- alpha-quartz SiO2 (space group P3221), F on O's site next to P on Si's site, charge +1, spin 1/2, about C1 symmetry, nucleus: F with 1 Si at 1.59 Å, part of the defect, 2.87 Å from the atom with the most spin: HSE06 (remark: this charge is never the stable one; in a test radical the isotropic part was over 25% off the all-electron value) a$_{iso}$(¹⁹F) 14.1 MHz, anisotropic ¹⁹F hyperfine constant b (A∥ = a + 2b) 2.43 MHz